First-principles data

1. fluorite calcium fluoride, Na_Ca–Y_Ca, charge 0, atom: Y with 8 F at 2.22 to 2.30 Å, part of the defect: PBEsol ΔSCF on r2SCAN geometries (remark: such values missed their lab check, which had only other elements) Y 3d core-level binding energy shift relative to substitutional Y on the Ca site in charge state +1 -0.56 eV
2. hexagonal lanthanum oxide, F_O–Y_La, charge +1, on the O site with 6 La at 2.73 Å, atom: Y with 6 O at 2.20 to 2.58 Å and 1 F at 2.86 Å, part of the defect: HSE06 ΔSCF on r2SCAN geometries (remark: such values missed their lab check, which had only other elements) Y 3d core-level binding energy shift relative to substitutional Y on the La site in charge state 0 0.11 eV
3. cubic yttrium oxide (Ia-3, cubic), Si_Y–V_O, charge -1, on the Y site with 6 O at 2.25 to 2.33 Å, atom: Y with 5 O at 2.14 to 2.38 Å, 2.4 Å from the defect: r2SCAN ΔSCF (remark: such values missed their lab check, which had only other elements) yttrium 3d core-electron binding energy minus its value at the same site in the defect-free lattice -0.48 eV, Y 3d XPS chemical shift vs. the mean of all yttrium sites in the defect-free crystal -0.51 eV, initial-state component of the yttrium 3d XPS chemical shift, referenced to the same crystallographic site in the defect-free host -0.17 eV, ΔEB(Y 3d) due to final-state effects (vs. the same site in the pristine host) -0.31 eV